First-principles data

Within HSE06, Sr3CoTa2O9 (P-3m1) is found to have an ε∞ of 4.13, a refractive index of 2.03, a birefringence δ of 0.013, a reflectance in the transparent region below the gap of 0.116 and an electronic polarizability αe of 23.6 Å³ per formula unit.
ScGaO3 (P6_3cm) was studied in HSE06, where its ε∞ equals 3.88, its refractive index equals 1.97, its birefringence δ equals 0.010, its reflectance in the transparent region below the gap equals 0.106 and its electronic polarizability αe equals 6.35 Å³ per formula unit.
Ga4TiO8 (C2/m) was studied in r2SCAN, where its ε∞ equals 4.10, its ε_ionic equals 31.6, its refractive index equals 2.02, its birefringence δ equals 0.154, its reflectance in the transparent region below the gap equals 0.115 and its electronic polarizability αe equals 17.6 Å³ per formula unit.
Within HSE06, LaIn3S6 (P21/m) is found to have an ε∞ of 7.17, a refractive index of 2.68, a birefringence δ of 0.111, a reflectance in the transparent region below the gap of 0.208 and an electronic polarizability αe of 36.4 Å³ per formula unit.
Ag2InBS4 (I-4) was studied in r2SCAN, where its ε∞ equals 6.83, its ε_ionic equals 3.09, its refractive index equals 2.61, its birefringence δ equals 0.036, its reflectance in the transparent region below the gap equals 0.199 and its electronic polarizability αe equals 25.5 Å³ per formula unit.
Within r2SCAN+U and HSE06, ZnMnO2 (Pna2_1) is found to have an ε∞ of 3.84, an ε_ionic of 4.57, a refractive index of 1.96, a birefringence δ of 0.016, a reflectance in the transparent region below the gap of 0.105 and an electronic polarizability αe of 5.84 Å³ per formula unit.
Within PBEsol+U, EuHgSnS4 (Ama2) is found to have an ε∞ of 7.04, an ε_ionic of 7.37, a refractive index of 2.65, a birefringence δ of 0.448, a reflectance in the transparent region below the gap of 0.205 and an electronic polarizability αe of 27.9 Å³ per formula unit.
Within r2SCAN, SbO(AsO4) (P2_12_12_1) is found to have an ε∞ of 3.13, an ε_ionic of 4.28, a refractive index of 1.77, a birefringence δ of 0.055, a reflectance in the transparent region below the gap of 0.077 and an electronic polarizability αe of 9.89 Å³ per formula unit.
Rb2Ga2P2S9 (Pmn2_1) was studied in HSE06, where its ε∞ equals 3.79, its refractive index equals 1.95, its birefringence δ equals 0.034, its reflectance in the transparent region below the gap equals 0.103 and its electronic polarizability αe equals 46.4 Å³ per formula unit.
GdOBr (P4/nmm) was studied in HSE06, where its ε∞ equals 4.03, its refractive index equals 2.01, its birefringence δ equals 0.121, its reflectance in the transparent region below the gap equals 0.112 and its electronic polarizability αe equals 7.32 Å³ per formula unit.
Within r2SCAN and r2SCAN+rVV10, Sb8Se3S9 (P-1) is found to have an ε∞ of 12.0, an ε_ionic of 54.8, a refractive index of 3.47, a birefringence δ of 0.916, a reflectance in the transparent region below the gap of 0.305 and an electronic polarizability αe of 95.3 Å³ per formula unit.
Sn3O4 (P2_1/c) was studied in r2SCAN and r2SCAN+rVV10, where its ε∞ equals 5.62, its ε_ionic equals 5.64, its refractive index equals 2.37, its birefringence δ equals 0.133, its reflectance in the transparent region below the gap equals 0.165 and its electronic polarizability αe equals 16.3 Å³ per formula unit.